Calculated properties

Cu in place of Al at the RuAl(110) / TaN(0001) (WC-type, Ta-terminated) coincidence interface, one solute atom per 1.51 nm², matched at 6:10 surface cells, rotated by 24.7°, TaN strained by 1.6% and -0.5%
functional: r²SCAN
remark: not checked against measurements; an idealized interface, with no sites tried inside the TaN
energy of the solute at its most stable segregation site minus that on a substitutional site in bulk RuAl: -0.46 eV

In-Ga-Zn oxide (amorphous, 2:3:1 metal atomic ratio), O atom (of a hydroxyl; neighbours Ga at 1.87 Å (which has 4 O), Ga at 2.26 Å (5 O), In at 2.32 Å (6 O); H at 0.993 Å; 0.99 Å from the defect) at interstitial H (charge +1; as a hydroxyl; nearest metals Zn at 2.3 Å, Zn at 2.4 Å, Ga at 2.4 Å, Ga at 2.5 Å and In at 3.0 Å)
functional: LAK with a full core hole on r²SCAN geometries
remark: such values missed their lab check; a learned potential made the glass
shift in the O K-edge absorption threshold with respect to the same atom without the defect: 1.88 eV
ΔE_centroid (O K-edge XAS, relative to the same atom without the defect): 1.14 eV

O interstitial near the amorphous La2O3/amorphous SiO2 interface, 2.0 Å into the amorphous SiO2 from interface 1, bonded to 1 La + 1 O + 1 Si at charge 0, bonded to 2 Si at charge -2
functional: HSE
remark: one site in one model; the defect moves or rebonds away from this site; its depth differs with its charge
total spin moment in charge state -1: 1 Bohr magnetons
length of the shortest bond formed by the O atom, with Si, charge state -1: 1.667 angstrom
IAO-based partial atomic charge on O at total charge -1: -0.59 e
maximum Hirshfeld spin moment on a single atom (O), charge state -1: 0.66 Bohr magnetons

pair of neutral Lu and Hg atoms in vacuum, lowest electronic state found, spin-unrestricted
functional: scalar-relativistic CCSD(T)
remark: unlike r2SCAN's
number of unpaired electrons (nα − nβ) at r = 1 Å: 1

adsorbed Ni monomer on compressively strained Cu(111) (3%, biaxial)
functional: RPBE
remark: not checked against measurements; functionals disagree on its spin
adatom migration barrier for hopping in the most favourable direction: 0.026 eV

low-density non-crystalline InGaZnO4 (mass density 4.75 g/cm³), hydroxyl's H at interstitial H (charge -1; with two electrons trapped on metals)
functional: LAK on r²SCAN geometries
remark: such values missed their lab check, which had only other elements; a learned potential made the glass; some sites may ionize in a larger cell; some sites aren't minima in HSE06; some sites include a lasting rearrangement of the glass; most sites are probably less stable than at charge +1
²H C_Q magnitude (mean of the 7 sites on O bonded to 1 In and 1 Zn): 0.260 MHz
²H C_Q magnitude (mean of the 4 sites on O bonded to 1 In and 2 Zn): 0.293 MHz

Ca,Ta-codoped polar orthorhombic HfO2 (Pca2₁) with 6.25% Ca and 12.5% Ta on the cation sites, stress-free, one quasi-random Hf26Ta4Ca2O64 cell, uniform polarization reversal with the polar and spacer layers swapping roles
functional: HSE06 on r²SCAN+rVV10 geometries
remark: not checked against measurements; may be too low, as this method's own top may lie elsewhere
ΔEsw (switching barrier): 25.3 meV per formula unit

AlN, Sc_Al–V_N center, charge -1, spin 1, about Cs symmetry, nucleus: N with 4 Al at 1.90 to 1.93 Å, 2.95 Å from the atom with the most spin
functional: HSE
site-projected net spin of p character (PAW sphere): 0.030 electrons